{"compound": "amorphous phase of Ti60C15N25", "system": "melt-and-quench method", "method": "r²SCAN on PBEsol geometries", "remark": "some light atoms bonded to each other; not fully relaxed; a learned potential made the glass", "total DOS per atom at the Fermi energy [states/(eV atom)]": 0.53}